low-density a-InGaZnO4 (ρ = 4.75 g/cm³), In atom (with a share of the trapped electrons; neighbours O at 2.14, 2.30 and 2.44 Å; nearest metal Zn at 3.24 Å; 3.88 Å from the defect) at interstitial H (charge -1; as a hydroxyl; nearest metals Ga at 2.3 Å, Zn at 2.5 Å, Ga at 2.7 Å, Ga at 2.8 Å and Zn at 3.0 Å) by HSE06 ΔSCF on r²SCAN geometries (remark: not checked against measurements; a learned potential made the glass; it may ionize in a larger cell; metals trap two of the electrons, and in HSE06 such forms are almost never as stable as charge +1; includes a lasting rearrangement of the glass; without the cell's charged background, about 0.2 eV higher per unit of positive charge) => In 3d core-level shift (CLS) from the mean In binding energy in the pristine film -1.37 eV